First-principles data

Task: estimate the r2SCAN with spin–orbit coupling result for trigonal KY(SO₄)₂ (space group P3̄, trigonal).
Answer: valence-band spin splitting 0.00 meV, coefficient α of the SOC-induced valence-band spin splitting 0.00 eV Å, conduction-electron spin splitting 0.00 meV and k-linear conduction-band spin-splitting coefficient 0.00 eV Å

Task: estimate the r2SCAN with spin–orbit coupling result for MgAs2 (space group P21/c).
Answer: valence-band spin splitting 0.00 meV, coefficient α of the SOC-induced valence-band spin splitting 0.00 eV Å, conduction-electron spin splitting 0.00 meV and k-linear conduction-band spin-splitting coefficient 0.00 eV Å

Q: What does r2SCAN with spin–orbit coupling give for orthorhombic Ca₂ScAlS₅ (space group Cmc2₁, orthorhombic)?
A: The valence-band spin splitting is 0.00 meV and the conduction-electron spin splitting is 0.00 meV.

Task: estimate the r2SCAN with spin–orbit coupling result for orthorhombic CsSrGaSe₃ (space group Cmcm, orthorhombic).
Answer: valence-band spin splitting 0.00 meV, coefficient α of the SOC-induced valence-band spin splitting 0.00 eV Å, conduction-electron spin splitting 0.00 meV and k-linear conduction-band spin-splitting coefficient 0.00 eV Å